Calculations on gaseous OsO2F2 (name: difluorodioxoosmium) with ωB97X-D3(BJ) yield a net Hirshfeld charge on the Os atom of 0.82 e, a partial charge per O atom (Hirshfeld) of -0.21 e and a partial charge per F atom (Hirshfeld) of -0.20 e. Calculations on gaseous OsBr⁻ (quintet, anion of: osmium monobromide) with ωB97X-D3(BJ) yield a net Hirshfeld charge on the Os atom of -0.55 e, a net Hirshfeld charge on the Br atom of -0.45 e, a Hirshfeld spin population on the Os atom of 3.77 and a Hirshfeld spin population on the Br atom of 0.23. With ωB97X-D3(BJ), we obtain for gaseous OsMe3⁺ (triplet, cation of: trimethylosmium) a net Hirshfeld charge on the Os atom of 0.64 e, a least positive Hirshfeld group charge among the methyl ligands of 0.10 e, a highest Hirshfeld charge on any one methyl ligand of 0.13 e, a Hirshfeld spin population on the Os atom of 1.82, a lowest Hirshfeld spin population among the CH3 ligands of 0.02 and a maximum Hirshfeld spin population on a single CH3 ligand of 0.07. With ωB97X-D3(BJ), we obtain for gaseous OsS⁻ (quartet, anion of: osmium monosulfide) a net Hirshfeld charge on the Os atom of -0.48 e, a net Hirshfeld charge on the S atom of -0.52 e, a Hirshfeld spin population on the Os atom of 2.59 and a Hirshfeld spin population on the S atom of 0.41.